Simulation summary

Within HSE06, the Ga_Hf–W_Hf pair in HfZrO4 (HZO) in Pc, no. 7 (polar orthorhombic phase, Hf and Zr in alternate (001) planes, charge -2, spin 3/2, about C1 symmetry, nucleus: Ga with 6 O at 1.93 to 2.19 Å, part of the defect, 3.52 Å from the atom with the most spin) (remark: the isotropic part lacks core polarization) is found to have a gallium-69 hyperfine parameter along the principal axis of weakest coupling of 29.6 MHz, a middle principal value of A(⁶⁹Ga) by magnitude of 29.9 MHz and a ⁶⁹Ga principal hyperfine coupling constant (largest in magnitude) of 31.7 MHz.
Within HSE06, the Ca_Ga–F_O pair in β-gallium oxide (charge +1, spin 1/2, on the O site with 3 Ga at a mean 1.91 Å and the Ga site with 6 O at a mean 2.00 Å, about C1 symmetry, nucleus: Ga with 6 O at 1.94 to 2.08 Å, 4.4 Å from the atom with the most spin) (remark: the isotropic part lacks core polarization) is found to have a gallium-69 hyperfine parameter along the principal axis of weakest coupling of -8.19 MHz, a middle principal value of A(⁶⁹Ga) by magnitude of -10.4 MHz and a ⁶⁹Ga principal hyperfine coupling constant (largest in magnitude) of -10.7 MHz.
The Ga_In–Mo_In pair in bixbyite indium oxide (charge +2, spin 1/2, on the In site with 6 O at a mean 2.19 Å and the In site with 6 O at a mean 2.19 Å, about C1 symmetry, nucleus: Ga with 5 O at 1.89 to 2.10 Å, part of the defect, 3.51 Å from the atom with the most spin) was studied in HSE06 (remark: the isotropic part lacks core polarization), where its gallium-69 hyperfine parameter along the principal axis of weakest coupling equals 12.2 MHz, its middle principal value of A(⁶⁹Ga) by magnitude equals 12.3 MHz and its ⁶⁹Ga principal hyperfine coupling constant (largest in magnitude) equals 13.9 MHz.
Within HSE06, the Ga_Al–N_O pair in θ-alumina (charge 0, spin 1/2, on the Al site with 4 O at a mean 1.77 Å and the O site with 3 Al at a mean 1.79 Å, about C1 symmetry, nucleus: Ga with 3 O at 1.82 to 1.86 Å and 1 N at 1.85 Å, part of the defect, 1.85 Å from the atom with the most spin) (remark: the isotropic part lacks core polarization) is found to have a gallium-69 hyperfine parameter along the principal axis of weakest coupling of -123 MHz, a middle principal value of A(⁶⁹Ga) by magnitude of -132 MHz and a ⁶⁹Ga principal hyperfine coupling constant (largest in magnitude) of -135 MHz.